[HSE06@PBE] wurtzite zinc oxide (10-10), 11.2 Å thick: calculated bandgap energy = 2.55 eV; vs experiment: bulk ZnO (wurtzite, P63mc): band gap = 3.37 eV
[DFT-PBEsol] InCu3O2 (P2), (100) surface, 4.5 Å film: calculated bandgap energy = 0.16 eV